Calculated properties

A freestanding sheet of ordered Hf₀.₅Zr₀.₅S₂ (in-plane εxx = εyy = +6%) was studied in PBE0@PBE, where its electron affinity equals 4.08 eV.

Zr₃NbSi₂Ge₂ (space group Pm, No. 6) was studied in LAK, where its density of states within about 0.2 eV of the Fermi level equals 0.409 states/eV per atom.

Within PBE+D3(BJ), AlGa₃In₂N₆ (space group P3m1, No. 156) is found to have an energy of formation of -0.55 eV/atom.

Within PBEsol, a freestanding sheet of FeCr₂InO₄Cl₄ (remark: not the ground state) is found to have a net moment of 0.88 μB/atom.

PbGeSiS₆ (space group P2, No. 3) was studied in HSE06@PBE, where its computed smallest direct gap equals 1.004 eV.

Within SevenNet-l3i5 (machine-learned potential), α-ZrSi (space group Pnma) is found to have a bulk modulus of 134 GPa.

Within revPBE, GeSb₂Se₄ (space group I-4m2, No. 119) is found to have a volume of 28.1 Å³/atom.

Ba2CaMoO6 (space group I4/m) was studied in HSE06, where its computed smallest direct gap equals 3.496 eV.

Within optB86b-vdW+U, MnTiO₄ (space group Pmn2₁, No. 31) (remark: not the ground state) is found to have a largest spin moment on one atom of 3.072 μB.

Hf₂SrBaO₆ (space group Imm2, No. 44) was studied in PBE, where its lowest optical phonon at the zone centre (negative if imaginary) equals 29.50 cm⁻¹, its mean electronic relative permittivity equals 4.505 and its long-wavelength refractive index (mean over directions) equals 2.123.

ordered InTe₀.₅S₀.₅ (space group R-3m, No. 166) (1 GPa) was studied in PBE, where its change in volume equals -2.024 %.

FeLiS₂ (space group C2/m, No. 12) (+3% equibiaxial strain in (001)) was studied in PBEsol, where its largest spin moment on one atom equals 0.931 μB and its mean in-plane stress, positive in tension equals 6.165 GPa.

MoNbTa₂Se₈ (space group Imm2, No. 44) was studied in PBE+D3(BJ), where its lattice constant a equals 3.390 Å, its lattice constant b equals 25.20 Å, its lattice constant c equals 5.873 Å, its density equals 7.827 g/cm³, its mean distance to the nearest neighbour equals 2.571 Å and its shortest distance from Mo to its first shell of neighbours equals 2.548 Å.

Within LDA, ordered Si₂.₅Ge₀.₅C₂ (space group R3m, No. 160) (remark: doubtful: this method may have relaxed the cell to another structure than the given one) is found to have a density of states within about 0.2 eV of the Fermi level of 0.203 states/eV per atom.

Within RPBE, HfNbCN (space group P21/m) (remark: doubtful: it includes the strain energy of another functional's geometry) is found to have an energy relative to the R3m order of -7.959 meV/atom.

Nb₂CaSr₃O₉ (space group P-3m1, No. 164) was studied in MACE-MPA-0+D3(BJ) (machine-learned potential) (remark: without LO-TO splitting), where its top optical phonon equals 846 cm-1.